Simulation summary

Task: estimate the PET-OMat-S+D3(BJ) (machine-learned potential) result for the (001) face of monoclinic InGa₂AlSe₆ (C2/c, No. 15) (6.5 Å thick).
Answer: surface energy σ 0.36 J m-2

Task: estimate the HSE06 hybrid DFT result for the (110) face of tetragonal TaPd (P4/nmm, No. 129) (11.6 Å thick) (remark: doubtful: it includes the strain energy of another functional's geometry).
Answer: surface energy σ 2.36 J m-2

Task: estimate the HSE06 hybrid DFT result for the (100) face of tetragonal Sr₅Se₄Te (I4/m, No. 87) (5.0 Å thick).
Answer: surface energy σ 0.49 J m-2

Q: What does MS-B86bl give for the (0001) face of rhombohedral IrPt₃Sb₈ (R-3, No. 148) (11.2 Å thick) (remark: doubtful: it includes the strain energy of another functional's geometry)?
A: The surface energy σ is 1.04 J m-2.

Task: estimate the HISS result for the (100) face of tetragonal Fr₂AgAuCl₆ (I4/mmm, No. 139) (7.2 Å thick) (remark: doubtful: it includes the strain energy of another functional's geometry).
Answer: surface energy σ 0.10 J m-2

Task: estimate the HISS result for the (001) face of orthorhombic IrAg₂Zn₈ (Immm, No. 71) (11.3 Å thick) (remark: doubtful: it includes the strain energy of another functional's geometry).
Answer: surface energy σ 0.97 J m-2

Q: What does HSE06 hybrid DFT give for the (001) face of monoclinic Rb₂VSe₅ (C2, No. 5) (4.9 Å thick) (remark: not the ground state)?
A: The surface energy σ is 0.13 J m-2.

Task: estimate the DFT-LDA result for the (100) face of tetragonal Zr₂AuGe₂ (P4/mbm, No. 127) (6.8 Å thick).
Answer: surface energy σ 1.88 J m-2

Task: estimate the r2SCAN meta-GGA result for the (001) face of orthorhombic ZrPd₂Cu (Pmmn, No. 59) (9.7 Å thick).
Answer: surface energy σ 1.92 J m-2

Q: What does GGA-PBEsol give for the (110) face of orthorhombic copper(III) oxide (Fdd2, No. 43) (14.9 Å thick)?
A: The surface energy σ is 1.29 J m-2.

Task: estimate the r2SCAN meta-GGA result for the (11-20) face of AlB2-type thorium disilicide (12.3 Å thick).
Answer: surface energy σ 0.97 J m-2

Q: What does HSE06 hybrid DFT give for the (010) surface of NbCoP (Pnma) (7.1 Å film) (remark: doubtful: it includes the strain energy of another functional's geometry)?
A: The surface energy σ is 2.79 J m-2.